DFT results

r2SCAN meta-GGA gives an H atom (neighbours Ga at 1.59 Å (which has 3 O); nearest O at 2.61 and 2.66 Å) at an O vacancy holding two H (charge +2; as one H on metal and a hydroxyl; the missing O was bonded to 1 In and 2 Ga; nearest metals Ga at 2.0 Å, Ga at 2.1 Å, In at 2.4 Å, In at 3.0 Å and Ga at 3.7 Å) in a-InGaO (In:Ga = 2:1) (remark: such values missed their lab check, which had only other elements; a learned potential made the glass) a quadrupole coupling C_Q of ²H of 0.071 MHz and a field-gradient asymmetry η of 0.16.